## Ag5CuGe2 (Pmm2, no. 25), Zn-for-Ge substitution (site 1 of 2), 25% Zn
DFT-PBEsol results
lattice constant a: 4.549 Å
lattice constant b: 5.699 Å
lattice constant c: 4.896 Å
mean distance from the doped site to its 12 nearest neighbours: 2.790 Å
change in volume per atom: -1.373 %

## Ga2AlN3 (Imm2, no. 44), Ti-for-Ga substitution, 1 in 10
DFT-r2SCAN results
lattice constant a: 3.155 Å
lattice constant b: 9.473 Å
lattice constant c: 4.486 Å
mean distance from the doped site to its 4 nearest neighbours: 2.003 Å
change in volume per atom: 1.107 %

## CuAl2-type Ta2Ni (I4/mcm, no. 140), Co-for-Ni substitution, 25% Co
DFT-PBEsol results
lattice constant a: 6.136 Å
lattice constant c: 4.837 Å
mean distance from the doped site to its 10 nearest neighbours: 2.559 Å
change in volume per atom: -0.239 %

## In3Al3As5Sb (Cm, no. 8)
DFT-PBE results
lattice constant a: 14.08 Å
lattice constant b: 4.274 Å
lattice constant c: 12.09 Å

## Cd4Te3Se (P-43m), Sb substituting for Te, 1 in 12
DFT-PBE results
lattice constant a: 6.511 Å
mean distance from the doped site to its 4 nearest neighbours: 2.787 Å
change in volume per atom: -0.152 %

## 4H-CdI2
r2SCAN+D3(BJ) results
lattice constant a: 4.257 Å
lattice constant c: 13.81 Å
density: 5.609 g/cm³
mean distance to the nearest neighbour: 3.000 Å
mean spacing of the layers: 6.907 Å
experiment: a = 4.24, c = 13.67 Å (Cd(OH)Cl type (C27)), density = 5.67 g/cm³

## Fe2CoPd (P4/mmm)
DFT-PBE results
lattice constant a: 2.747 Å
lattice constant c: 6.745 Å
density: 9.038 g/cm³
mean distance to the nearest neighbour: 2.518 Å
shortest distance between two atoms: 2.460 Å

## zinc-blende CdSe (F-43m)
DFT-PBE results
lattice constant a: 6.202 Å
density: 5.330 g/cm³
mean distance to the nearest neighbour: 2.685 Å
mean distance from Se to its 4 nearest neighbours: 2.685 Å
experiment: a = 6.05 Å (sphalerite, 298 K), density = 5.674 g/cm³ (sphalerite)